Calculated properties

1. C18H13ClN2O2 [#2]: HSE06 calculated lowest direct bandgap 2.58 eV, calculated E_gap with SO coupling 2.49 eV
2. Tl2TmInBr6 [#146]: HSE06 (remark: 4f levels left out) calculated lowest direct bandgap 3.33 eV, calculated E_gap with SO coupling 3.13 eV, calculated minimum direct band gap with spin-orbit coupling 3.20 eV
3. TiCoIrSn [#216]: r²SCAN calculated lowest direct bandgap 1.04 eV, calculated E_gap with SO coupling 0.32 eV
4. RbNaFeCl4 [P21]: HSE06 calculated lowest direct bandgap 3.76 eV